DFT results

DFT (PBEsol) gives the (110) facet of Al2CoCuRu2 [P4/mmm, No. 123] (6.1 Å thick film) a surface energy of 2.41 J m-2.
DFT (r2SCAN) predicts that Mo substituting for Ti (site 1 of 2) in HfTi2Cr2N5 [R3m] (1 in 8) has a DOS within ~0.4 eV of EF of 0.259 states/eV per atom, a spin polarization around the Fermi energy of -23.63 %, a net μ_spin per cell of 20.42 μ_B and a maximum site-projected spin moment of 2.674 μ_B.
DFT-LDA gives AgB2CuS4 [I-4, No. 82] an enthalpy of mixing ΔH_mix from the I-42d end members CuBS2 and AgBS2 of 26.92 meV/atom.
DFT (PBEsol) predicts that ThAgAsO [P4/nmm] has a V/N of 17.6 A^3/atom.
DFT (PBEsol) gives Si(C) (site 1 of 2) in CMo2 [P-31m, No. 162] (1 of 9 replaced) a substitution energy of 2.83 eV.
DFT (r2SCAN) predicts that the (010) surface of FeCo3Pt [P21/m] (5.4 Å film) has a workfunction of 4.60 eV.
PBEsol+DMFT gives Pt substituting for Ni in SrVNiAs2 [I-4m2] (1 in 5) a highest long-lived on-site d-electron moment in the paramagnetic (PM) phase of 1.082 μ_B and a highest instantaneous on-site magnetic moment of the d electrons of 2.161 μ_B.
When bulk BaBi2O6 (P-31m) is measured, the optical gap is 1.93 eV (diffuse reflectance). N12-SX predicts that the (11-20) facet of BaBi2O6 [P-31m, No. 162] (11.2 Å thick film) has a theoretical direct band gap of 2.821 eV.
DFT (PBEsol) predicts that CaN2Sn [R-3m, No. 166] has a polycrystalline shear modulus in the Voigt-Reuss-Hill approximation of 97.72 GPa, a Hill Young's modulus EH of 241.7 GPa, a c11 of 301.0 GPa, a c12 of 98.03 GPa, a c13 of 72.32 GPa and a c33 of 290.4 GPa.
optB88-vdW gives a neutral C interstitial in BaCaMgZn [F-43m] (32-atom cell, from the pure elements) (remark: doubtful: it includes the strain energy of another functional's geometry) an E_f of 1.48 eV.
MACE-MPA-0 (machine-learned potential) predicts that La3ZnIn2 [P-3m1] has a V/N of 29.6 A^3/atom.
DFT (PBEsol) gives the (110) facet of Fe2RhTi [F-43m, No. 216] (4.2 Å thick film) (remark: doubtful) a DOS within ~0.2 eV of EF of 0.972 states/eV per atom, a spin polarization around the Fermi energy of -28.61 % and a maximum site-projected spin moment of 2.751 μ_B.
DFT-LDA predicts that AsCo2PSr [I4mm, No. 107] has a DOS within ~0.2 eV of EF of 0.876 states/eV per atom, a spin polarization around the Fermi energy of 13.84 % and a maximum site-projected spin moment of 0.170 μ_B.
PET-MAD-S 1.6 (machine-learned potential) predicts that Cd5Se3Te2 [R3m] has a formation enthalpy of -0.67 eV/atom.
DFT (PBEsol) gives Pd4Te [P-421c, No. 114] a DOS within ~0.4 eV of EF of 0.456 states/eV per atom, a polycrystalline shear modulus in the Voigt-Reuss-Hill approximation of 30.90 GPa, a Hill Young's modulus EH of 86.97 GPa, a c11 of 199.3 GPa, a c12 of 130.3 GPa and a c13 of 147.1 GPa.
r²SCAN+D3(BJ)+SOC gives S(i)^{×} in ordered SnS1.2Se0.8 [P-3m1, No. 164] (45-atom cell, chemical potentials of the pure elements) (remark: doubtful: it includes the strain energy of another functional's geometry) an E_f of 1.07 eV.